Rb2CrF5 (Pnma) was studied in r2SCAN+U, where its mass-specific isochoric heat capacity at 298 K equals 0.546 kJ/(kg K).
Br2 F4 K2 V1 (Fmmm, orthorhombic) was studied in r2SCAN+U, where its mass-specific isochoric heat capacity at 298 K equals 0.551 kJ/(kg K).